With rSCAN, we obtain for a substitutional Au impurity at the Fe site (AuFe) in FeIn2S4 (space group I4_1/amd) (1/4 substitution) an electronic DOS in a window of about ±0.4 eV centered on the Fermi energy of 0.243 states/eV per atom, a degree of spin polarisation around E_F of -91.16 %, a total spin moment m_s of the cell of 13 μB and a largest single-site spin moment (m_max) of 3.563 μB.
Calculations on ordered Ta0.5Nb0.5Ru3 (space group C2/m) with PBE yield an electronic DOS in a window of about ±0.4 eV centered on the Fermi energy of 1.038 states/eV per atom.
With LDA, we obtain for HfSc3N4 (space group Pm-3m) an electronic DOS in a window of about ±0.4 eV centered on the Fermi energy of 0.153 states/eV per atom.
With rSCAN, we obtain for tetragonal YC2 (space group I4/mmm) an electronic DOS in a window of about ±0.4 eV centered on the Fermi energy of 0.258 states/eV per atom.
Calculations on ordered W0.5Mo0.5Si2 (space group C2/m) with PBEsol yield an electronic DOS in a window of about ±0.4 eV centered on the Fermi energy of 0.122 states/eV per atom.
With r2SCAN+SOC, we obtain for Ta2Nb3N5 (space group P-6m2) an electronic DOS in a window of about ±0.4 eV centered on the Fermi energy of 0.072 states/eV per atom.
With SCAN, we obtain for the neutral Ti vacancy (VTi) in ordered Hf0.75Ti0.25N (space group Pm-3m) (32 atoms per supercell) an electronic DOS in a window of about ±0.4 eV centered on the Fermi energy of 0.336 states/eV per atom.
Calculations on a substitutional Cl impurity at the N site (ClN) in Zr3CN2 (space group I4/mmm) (1/10 substitution) with WC yield an electronic DOS in a window of about ±0.4 eV centered on the Fermi energy of 0.268 states/eV per atom.
Calculations on Si4Ge3C (space group P-43m) with GFN1-xTB (tight binding) yield an electronic DOS in a window of about ±0.4 eV centered on the Fermi energy of 0.169 states/eV per atom and an enthalpy of mixing ΔH_mix from the F-43m end members SiC and SiGe of 138.3 meV/atom.
Calculations on Ni6CuAgAl8 (space group Cmmm) with PBE yield an electronic DOS in a window of about ±0.4 eV centered on the Fermi energy of 0.320 states/eV per atom.
Calculations on a neutral B interstitial in Pt3Au2Ag (space group Amm2) (36-atom cell) with PBEsol yield an electronic DOS in a window of about ±0.4 eV centered on the Fermi energy of 0.471 states/eV per atom.
With RPBE, we obtain for a substitutional Ge impurity at the Si site (GeSi) in Ba3Al2Si2 (space group Immm) (x_Ge = 25%) an electronic DOS in a window of about ±0.4 eV centered on the Fermi energy of 0.489 states/eV per atom.
With PBEsol, we obtain for a substitutional Ge impurity at the Si site (GeSi) (site 2 of 4) in Ti3IrSi4 (space group Pm) (x_Ge = 12.5%) (remark: doubtful: the average over energy may be far from the value at the Fermi level itself, and can even change the other way) an electronic DOS in a window of about ±0.4 eV centered on the Fermi energy of 0.562 states/eV per atom.
Calculations on a substitutional Si impurity at the Al site (SiAl) in LiRhAl2 (space group Fm-3m) (1/16 substitution) with vdW-DF-cx yield an electronic DOS in a window of about ±0.4 eV centered on the Fermi energy of 0.358 states/eV per atom.
With BLYP, we obtain for bcc In (remark: doubtful) an electronic DOS in a window of about ±0.4 eV centered on the Fermi energy of 0.553 states/eV per atom.
Calculations on ordered Hf0.5Ti0.5Si (space group P2_1/m) with revPBE yield an electronic DOS in a window of about ±0.4 eV centered on the Fermi energy of 0.367 states/eV per atom.